Calculated properties

* Au1 Ba6 Pd2 Rh1 (space group #146), neutral interstitial N (Nᵢ), 30-atom supercell: DFT (r2SCAN) density of states within about 0.4 eV of the Fermi level 0.550 states/eV per atom
* wurtzite GaAs (space group P63mc): MGGAC calculated widest gap near the Fermi level 1.805 eV, calculated gap between filled and empty levels 1.805 eV [experiment: GaAs (sphalerite, F-43m): band gap 1.42 eV (298 K)]
* Ga3 In1 N6 Sc2 (space group #146): DFT (r2SCAN) volume 13 Å³/atom
* In6 Ir4 Sr1 (001) surface (space group #121), 15.0-Å-thick slab: DFT-PBEsol density of states within about 0.2 eV of the Fermi level 0.706 states/eV per atom
* Co4 N1 (space group #221), substitutional Mg on the Co site (Mg_Co) (12-fold site), with 6.25% magnesium: hybrid DFT (HSE06) (remark: doubtful: the cells may be in different spin or electronic states, so their differences needn't come from the stated change) net spin moment of the cell 25.15 μB, largest spin moment on one atom 2.141 μB
* Ag1 Ba1 Cr1 Te3 (space group #11): DFT (r2SCAN) calculated band gap 0.2 eV
* O1 P1 Ru1 Y1 (space group #129), neutral O vacancy (V_O), 32-atom host supercell, chemical potentials taken from the elemental phases: MACE-MPA-0 (machine-learned potential) formation energy 5.5 eV
* D019 Mg₃Y, substitutional Al on the Mg site (Al_Mg), site fraction 1/18: AM05 density of states within about 0.4 eV of the Fermi level 0.727 states/eV per atom
* Cd4 S1 Te4 Zn1 (100) surface (space group #44), 6.7-Å-thick slab: hybrid DFT (HSE06) (remark: doubtful: the cells may differ in a second way, such as a distortion that only some of them made, so their differences needn't come from the stated change) ionization potential 5.6 eV
* Ag5 Al1 (space group #65): DFT-PBEsol formation energy -0.1 eV/atom
* MnRh2Ga (space group Fm-3m), (110) surface, 4.2 Å film: PBEsol+DMFT largest lasting moment of a d shell in the paramagnet 4.053 μB, largest instantaneous moment of a d shell 4.142 μB
* La2 Pd6 Sn1 (space group #164): DFT (r2SCAN) volume 20 Å³/atom
* Ba2 F5 (space group #72), substitutional Cl on the F site (Cl_F) (site 2 of 3), with 10% chlorine: DFT (r2SCAN) lattice constant a 7.123 Å, lattice constant b 14.37 Å, lattice constant c 4.930 Å, mean distance from the doped site to its 2 nearest neighbours 2.465 Å, change in volume per atom 7.097 %
* Ge3 Sc5 (space group #193), substitutional Zr on the Sc site (Zr_Sc) (8-fold site), site fraction 1/20: optB88-vdW density of states within about 0.4 eV of the Fermi level 0.708 states/eV per atom
* Ba2 O6 Sb1 Sc1 (space group #225), substitutional S on the O site (S_O), site fraction 1/24: BLYP (remark: doubtful: it includes the strain energy of another functional's geometry) substitution energy 4.0 eV
* Cd5S2Se3 (space group I-4m2), (100) surface, 8.5 Å film: SCAN+rVV10 electron affinity 4.3 eV
* Pt2 Se2 Y7 (010) surface (space group #44), 15.1-Å-thick slab: hybrid DFT (HSE06) density of states within about 0.2 eV of the Fermi level 0.705 states/eV per atom
* Hf1 N1 (112̄0) surface (space group #194), 6.3-Å-thick slab: DFT (r2SCAN) surface energy 2.6 J/m2
* Ba1 Be2 N2 (space group #140), neutral N self-interstitial (Nᵢ), 30-atom host supercell, chemical potentials taken from the elemental phases: DFT (r2SCAN) formation energy 1.8 eV
* C49 TiSi₂: r²SCAN-L density of states within about 0.4 eV of the Fermi level 0.286 states/eV per atom
* zinc-blende CdSe: DFT (LDA) (remark: doubtful: it includes the strain energy of another functional's geometry) formation energy -0.5 eV/atom [experiment: CdSe (α, P63mc): formation enthalpy -142 kJ/mol (298.15 K, third-law evaluation of vapour pressures, Knudsen torsion effusion)]
* Li5 O6 Re1 (space group #12): r²SCAN+rVV10 calculated widest gap near the Fermi level 2.631 eV, calculated gap between filled and empty levels 2.631 eV
* Al5 Co2 Ni2 Ru1 (110) surface (space group #99), 6.2-Å-thick slab: hybrid DFT (HSE06) calculated band gap 0.0 eV
* As2 Hg1 K2 Na2 (112̄0) surface (space group #166), 13.3-Å-thick slab: DFT (r2SCAN) ionization potential 3.3 eV